Simulation summary

With r2SCAN+rVV10//rev-vdW-DF2, we obtain for the splitting of surface-bound SiH3OC(CH3)(CHC(CH3)(O)) into surface-bound acac and SiH3 fragments on the CoSi2(111) slab terminated by silicon (acac: acetylacetonate) (remark: not checked against measurements; a lower, chelated state may have been missed) a reaction energy (each species adsorbed separately) of -0.63 eV. Calculations on the reaction Ru(cyclo[CH2CHCHCHCHCH])(PhEt)* → Ru(PhEt)* + cyclo[CH2CHCHCHCHCH]* on Ru(10-15) (PhEt: ethylbenzene) with optB88-vdW//rev-vdW-DF2 (remark: this method puts whole depositions too far uphill) yield a reaction energy (each species adsorbed separately) of -0.88 eV. Calculations on the surface reaction CCHC(C)O_ads → CCC(C)O_ads + H_ads on single-crystal Mo(321) with rev-vdW-DF2 (remark: not checked against measurements) yield a reaction energy (each species adsorbed separately) of 0.05 eV. Calculations on Ti(NH3)Cl2* dissociation into TiCl2* and NH3* on the N/Ti-terminated TiN(100) surface with optB88-vdW//rev-vdW-DF2 (remark: this method puts whole depositions too far uphill) yield a reaction energy (each species adsorbed separately) of 0.05 eV.